Computed values

Q: What does r2SCAN meta-GGA give for Mn2Sb2Te5 (P63/mmc)?
A: The net spin moment is 0.00 μB/atom.

Q: What does r2SCAN meta-GGA give for BaMg2P2 (P-3m1)?
A: The net spin moment is 0.00 μB/atom.

Task: estimate the r2SCAN+rVV10 result for Ga4As2O9 (P321).
Answer: net spin moment 0.00 μB/atom

Task: estimate the r2SCAN+rVV10 result for RbIn2Br6 (P-4).
Answer: net spin moment 0.00 μB/atom

Q: What does r2SCAN meta-GGA give for La5Sb2As2Te (P63/mmc)?
A: The net spin moment is 0.00 μB/atom.

Q: What does r2SCAN meta-GGA give for ZrMnGeH (P4/nmm)?
A: The net spin moment is 0.60 μB/atom.

Q: What does rev-vdW-DF2 give for NaSnP (P63mc)?
A: The net spin moment is 0.00 μB/atom.

Q: What does GGA-PBE give for PdPtSi (I-4m2)?
A: The net spin moment is 0.00 μB/atom.

Q: What does r2SCAN meta-GGA give for LuTiF6 (Fm-3m)?
A: The net spin moment is 0.00 μB/atom.

Q: What does r2SCAN+U give for SrMnCl4 (P2/c)?
A: The net spin moment is 0.00 μB/atom.

Task: estimate the r2SCAN meta-GGA result for Y2Co2GeC (Immm) (remark: the magnetic order is undecided).
Answer: net spin moment 0.00 μB/atom

Q: What does r2SCAN+rVV10 give for Cs2MnFeCl6 (C2/m)?
A: The net spin moment is 0.50 μB/atom.

Task: estimate the r2SCAN+rVV10 result for Mo3N4S7Cl4 (P1).
Answer: net spin moment 0.00 μB/atom

Task: estimate the HSE06 hybrid DFT result for lutetium stannate (Fd-3m).
Answer: net spin moment 0.00 μB/atom

Q: What does r2SCAN meta-GGA give for Hf4CuSi2 (Cmmm)?
A: The net spin moment is 0.00 μB/atom.

Q: What does r2SCAN+rVV10 give for GeI (P-3m1)?
A: The net spin moment is 0.00 μB/atom.